{"formula": "CuAg5", "sg": "Pmmm", "xc": "DFT (PBEsol)", "remark": "without LO-TO splitting", "highest phonon wavenumber at q = 0 (without LO–TO splitting) [cm⁻¹]": 185}